Formula & System & Theory & Result \\
\hline
first intermediate in the aqueous cleavage of the Si-C bond of SiF3-CF3 (a cluster model of a low-k film, as made or after a plasma) by F⁻ & 3 further explicit waters, etchant at 1 mol/L, associative path; at this point: adduct & B3LYP-D4/C-PCM & r(Si–C_leaving) 1.971 angstrom \\
first transition state in the aqueous oxidation of the Si-C bond of Si(OSiH3)(OH)2-CH3 (a cluster model of a low-k organosilicate) by HO2⁻ & 3 further explicit waters, etchant at 1 mol/L, multistep oxidation; at this point: Si-O forms & B3LYP-D4/C-PCM & r(Si–C_leaving) 1.854 angstrom; abs(ν_imag) 131 cm-1; incipient Si–O bond length 2.390 angstrom; angle between the forming bond and the leaving-group bond 80 degrees \\
second transition state in the aqueous cleavage of the Si-C bond of SiF3-CH2Cl (a cluster model of a low-k film, as made or after a plasma) by F⁻ & 3 further explicit waters, etchant at 1 mol/L, associative path; at this point: Si-O forms & B3LYP-D4/C-PCM & r(Si–C_leaving) 1.886 angstrom; abs(ν_imag) 76 cm-1; incipient Si–O bond length 3.039 angstrom; angle between the forming bond and the leaving-group bond 177 degrees \\
SiF2(CH2CH3)2 + Zn(C2H5)2 → SiF(CH2CH3)3 + Zn(C2H5)F (gas-phase ligand exchange) & - & ωB97X-D3(BJ) & length of the newly formed Si–C bond in the first product 1.87 angstrom; BO_Mayer(Si–C) of the new bond in product 1 1.09; Si Hirshfeld charge (first product) 0.43 e; interatomic distance R(Zn-F) of the newly created bond in the second product 1.76 angstrom; Mayer bond index for the Zn-F bond formed in the second product 0.79; Hirshfeld charge on Zn in the second product 0.56 e \\
second transition state in the aqueous cleavage of the Si-C bond of SiF3-C2H5 (a cluster model of a low-k film, as made or after a plasma) by acid hydrolysis with H3O⁺ & 3 further explicit waters, etchant at 1 mol/L, associative path; at this point: Si-O forms, Si-C breaks and 3 H transfers & B3LYP-D4/C-PCM & r(Si–C_leaving) 2.028 angstrom; abs(ν_imag) 1234 cm-1; incipient Si–O bond length 3.033 angstrom; angle between the forming bond and the leaving-group bond 59 degrees \\
the first intermediate in the aqueous cleavage of the Si-C bond of SiF3-CH=CH2 (a cluster model of a low-k film, as made or after a plasma) by HF2⁻ & 3 further explicit waters, etchant at 1 mol/L, associative path; at this point: adduct & B3LYP-D4/C-PCM & r(Si–C_leaving) 1.864 angstrom \\
intermediate in the aqueous cleavage of the Si-C bond of Si(OH)3-C6H5 (a cluster model of a low-k film, as made or after a plasma) by HF2⁻ & 3 further explicit waters, etchant at 1 mol/L, associative path; at this point: adduct & B3LYP-D4/C-PCM & r(Si–C_leaving) 1.876 angstrom; d(Si–F) of the new bond 1.754 angstrom; angle between the newly formed bond and the leaving-group bond 92 degrees \\
the gas-phase protolysis Si(CH3)3(N(CH3)2) + HBr → SiBr(CH3)2(N(CH3)2) + CH4 & - & ωB97X-D3(BJ) & reacting Si-C bond length in reactant 1 1.87 angstrom; Mayer bond order in reactant 1 of the Si–C bond involved in the reaction 1.13; Hirshfeld stockholder charge of the first reactant's silicon atom 0.41 e; reacting H-Br bond distance in reactant 2 1.42 angstrom; Mayer bond order of the second reactant's reacting hydrogen–bromine bond 0.99 \\
SiF2(CH3)2 + Al(CH3)3 → SiF(CH3)3 + Al(CH3)2F (gas-phase ligand exchange) & - & ωB97X-D3(BJ) & length of the newly formed Si–C bond in the first product 1.86 angstrom; BO_Mayer(Si–C) of the new bond in product 1 1.13; Si Hirshfeld charge (first product) 0.45 e; interatomic distance R(Al-F) of the newly created bond in the second product 1.67 angstrom; Mayer bond index for the Al-F bond formed in the second product 1.06; Hirshfeld charge on Al in the second product 0.65 e \\